Calculated properties

We ran vdW-DF-cx on In₇P₂As₄Sb (space group R3m) (remark: doubtful: it includes the strain energy of another functional's geometry) and found that its ΔEf is -0.2 eV per atom. We ran HSE12s on MnFeSi₈ (space group Cmmm) (remark: doubtful: the cell isn't fully relaxed) and found that its atomic volume is 14 A^3/atom.